Computed values

When Sr2NiH4 (space group C2/m) is calculated with r²SCAN, the formation enthalpy is -0.52 eV atom⁻¹.